Computed values

trigonal TiZrS4 in No. 164, neutral zirconium self-interstitial, +1% biaxial strain in the (0001) plane, 24-atom supercell; revTPSS (remark: doubtful: the moment doesn't fit the electron count, so bands are partly filled on this k-mesh); net spin magnetic moment per cell: 0.667 Bohr magnetons; maximum site-projected spin moment: 0.154 Bohr magnetons
Hg2ZnTe3 in C2, neutral Zn vacancy, 24-atom cell, from the pure elements; PET-OMAD-S (machine-learned potential); formation energy: 1.49 eV
monoclinic CrTiCl6 in No. 5; rev-vdW-DF2; net magnetization: 0.50 Bohr magnetons per atom
AgAl in R-3m, (11-20) surface, 13.3 Å film; r²SCAN+SOC; D(E) averaged from about 0.2 eV below to about 0.2 eV above E_F: 0.381 states/eV per atom
orthorhombic AlB2P3 (1 1 0) surface in No. 36, d_slab = 15.5 Å; PBE0@PBE; EA: 3.48 eV
CuScSe2 in I-42d; rev-vdW-DF2 (remark: doubtful: it includes the strain energy of another functional's geometry); heat of formation: -0.94 eV/atom
LiCoAs in P4/nmm, (001) surface, 12.3 Å film; WC (remark: doubtful: it includes the strain energy of another functional's geometry); surface energy γ: 0.42 J/m2
rhombohedral InSbSeTe2 in No. 160, sheet, 1L; PET-OMat-S+D3(BJ) (machine-learned potential); cleavage energy E_cl: 0.50 J/m2
trigonal Al2MgSiO6 in No. 164, neutral magnesium vacancy defect, 40-atom supercell, referenced to the pure elements; PBE+D3(BJ); formation energy: 9.26 eV
SiO2, (0001) film, approximately 9 Å thick; PBEsol; length of lattice vector a: 4.958 Å; lattice constant b: 8.588 Å; ⟨d_NN⟩: 1.593 Å; thickness d from the bottommost to the topmost atom: 8.154 Å
gamma-Y2Si2O7 in No. 14, zirconium substitutional on yttrium, with 12.5% zirconium; HSE06@PBE; calculated largest spacing between adjacent energy levels near the Fermi level: 5.441 eV; calculated HOMO-LUMO gap: 1.347 eV; net spin magnetic moment per cell: 1 Bohr magnetons; maximum site-projected spin moment: 0.570 Bohr magnetons
cubic Mn3Ge in No. 221, neutral manganese vacancy defect, cell size N_atoms = 32; PBEsol; D(E) averaged from about 0.4 eV below to about 0.4 eV above E_F: 1.134 states/eV per atom; degree of spin polarisation around E_F: 38.00 %; net spin magnetic moment per cell: 39.01 Bohr magnetons; maximum site-projected spin moment: 1.897 Bohr magnetons